Calculated properties

Task: estimate the r²SCAN result for CoNiAlSi₂ (P2/m, No. 10) (1/1 superlattice).
Answer: mean distance from Co to its 11 nearest neighbours 2.460 Å and mean distance from Ni to its 11 nearest neighbours 2.474 Å